According to HSE06 on r²SCAN geometries, crystalline germanium (Fd-3m) with 8.1×10²⁰ cm⁻³ of indium impurities occupying 1.85% of the lattice sites (periodically repeated neutral dopants, lattice constants fixed at the undoped r2SCAN values, no SOC, L-point conduction band edge) (remark: not checked against measurements) has a shift on doping of the lowest level into which the valence band edge splits of -0.710 eV, a spectral weight of the lowest level into which the valence band edge splits of 9 %, a shift on doping of the second-lowest level into which the valence band edge splits of 0.208 eV and a spectral weight of the second-lowest level into which the valence band edge splits of 89 %. At the r2SCAN meta-GGA level, Be-doped monoclinic Hf₀.₅Zr₀.₅O₂ (P21/c) with Be on 3.12% of cation sites and charge-compensating vacancies on 1.56% of O sites (lattice-matched to the polar phase's (111) plane under +2% biaxial strain, own minimum-energy orientation, cation disorder from a single Zr₁₆Hf₁₅BeO₆₃ SQS) (remark: not checked against measurements) shows a shortest edge of the pseudocubic cell of 4.968 Å, a middle edge of the pseudocubic cell of 5.139 Å and a longest edge of the pseudocubic cell of 5.326 Å. According to HSE06 ΔSCF on r²SCAN+rVV10 geometries, a C atom (bonded to 3 H and C) of intact adsorbed BuNH2 on a-Si₃N₄ surface at coverages of 4.3 nm⁻² for NH₂ and 4.3 nm⁻² for NH (0.86 nm⁻² coverage) (remark: its lab check passed, but had no case like this; one small patch, and a learned potential made the glass; the surface is metastable, as it has a lower form; a bond of the surface opens) has a core-level C 1s binding energy (from the vacuum level of the adsorbate-free surface, calibrated to one measured line) of 290.11 eV. At the transition-state theory on optB88-vdW//r²SCAN+rVV10 (no better than guessing on published processes) level, the initial uptake of MoCl5 after the inhibitor bis(dimethylamino)dimethylsilane (100 Pa; a layer with a one-molecule gap in each cell wherever it stays) on disordered RuO2 layer on Ru(0001), with 3.8 OH per nm² (a model of ruthenium's native oxide) versus amorphous SiO2 with 4.1 OH per nm² (precursor pressure of 10 Pa) (remark: r2SCAN+rVV10 missed its lab check on sticking probabilities; first steps on ideal surfaces, not a film's selectivity; one patch of a glass that a learned potential made; the slab has a lower form; this approach missed its lab check on selectivity; uptake on oxidised Ru is rough) shows a log10 of the uptake rate on oxidised Ru over that on SiO2 (250 °C) of 4.1. At the r²SCAN+rVV10 level, tungsten cluster (n = 3) on a monolayer WS₂ support (lowest-lying isomer found, unreacted with the support) (remark: this method missed its lab check; rests on an intact structure that is metastable against reacting with the surface; the flat form isn't level) shows a binding energy per atom against isolated adatoms (positive if bound) of 2.25 eV, an energy to detach one atom as an isolated adatom of 3.89 eV, an energy per atom relative to the bulk metal of 4.68 eV and a binding energy per atom against free atoms (positive if bound) of 3.67 eV. According to harmonic transition-state theory on optB88-vdW//rev-vdW-DF2, the reaction AlCpI2* → AlCpI* + I* on Al-terminated Al3Ti(110) (remark: the same calculation in rev-vdW-DF2 missed its lab check on barriers; no saddle was found on the path) has a log10 of the forward rate constant in s⁻¹ (200 °C) of 12.8, a log10 of the forward rate constant in s⁻¹ (300 °C) of 12.9, a log10 of the forward rate constant in s⁻¹ (400 °C) of 13.1, a log10 of the backward rate constant in s⁻¹ (300 °C, per site at unit coverages) of 13.1 and a log10 of the reaction probability per collision from the gas (300 °C) of 0.0. At the ωB97X-D3(BJ) level, the activated complex through which GeCl₄ and AlI₃ exchange ligands in the gas phase to form GeCl₃I and AlClI₂ (singlet pathway) shows a Al-Cl distance (forming bond) of 2.26 Å and a Al-Cl Mayer bond order (forming bond) of 0.71. At the B2GP-PLYP-D3(BJ)//ωB97X-D3(BJ) level, the electron-induced dipolar dissociation of gaseous IrO(OH) into O⁻ and Ir(OH)⁺ (remark: not checked against measurements) shows a thermochemical threshold energy at 0 K of 13.51 eV.